First-principles data

Formula, Method, Remark, Rate per path of exchange with a surface atom (25 °C) [s⁻¹], Rate per path of exchange with a surface atom (100 °C) [s⁻¹], Rate per path of exchange with a surface atom (250 °C) [s⁻¹], Rate per path of exchange with a surface atom (400 °C) [s⁻¹]
lone Mn ad-atom on Cu(100), transition-state theory on PBEsol with r²SCAN+rVV10's prefactor, "the same calculation in r2SCAN+rVV10 missed its lab check on barriers; the prefactor is assumed, and may be tenfold off", 0.0011, 1.4, 5000, 460000
a single Ru adatom on Mo(110) with In in a quarter of its top layer, transition-state theory on PBEsol with r²SCAN+rVV10's prefactor, "not checked against measurements; the added element's arrangement is assumed; the prefactor is assumed, and may be tenfold off", 7.7e-21, 2.5e-14, 6.3e-07, 0.0081
single Ru adatom on Ta(110) with Zn in a quarter of its top layer, transition-state theory on PBEsol with r²SCAN+rVV10's prefactor, "not checked against measurements; the added element's arrangement is assumed; the prefactor is assumed, and may be tenfold off", 0.0075, 6.6, 15000, 1.1e+06
single Mo adatom on one pseudomorphic layer of Au grown on W(110), transition-state theory on PBEsol with r²SCAN+rVV10's prefactor, "not checked against measurements; the added element's arrangement is assumed; the prefactor is assumed, and may be tenfold off", 79, 9700, 2.4e+06, 5e+07